{"formula": "Pd₃Cu₂O₈", "sg": "C2/m", "xc": "r²SCAN", "electron mass parallel to the b-axis [m_0]": 1.5, "effective electron mass at 22° to the [101] direction [m_0]": 2.6, "effective electron mass at 11° to the [10−1] direction [m_0]": 27}